Computed values

At the r2SCAN level, an O atom (bonded to 2 Ga and 1 Zn at 1.84 to 1.95 Å) in a-GaZnO (Ga:Zn = 1:5) (undefected host, quenched structure no. 5) (remark: such values missed their lab check; a learned potential made the glass) shows a ¹⁷O quadrupolar coupling constant C_Q of 4.09 MHz and a quadrupole asymmetry parameter η of 0.79.
According to r2SCAN, an O atom (neighbours Zn at 1.96 Å (which has 4 O), Zn at 2.02 Å (4 O), Zn at 2.08 Å (3 O), In at 2.26 Å (6 O); 2.35 Å from the defect) at an O vacancy (charge 0; the missing O was bonded to 4 Zn; nearest metals Zn at 1.6 Å, Zn at 1.6 Å, Zn at 1.7 Å, Zn at 2.1 Å and Ga at 3.5 Å) in amorphous In-Ga-Zn-O (In:Ga:Zn = 5:1:6) (remark: such values missed their lab check; a learned potential made the glass) has a ¹⁷O quadrupolar coupling constant C_Q of -1.57 MHz and a quadrupole asymmetry parameter η of 0.48.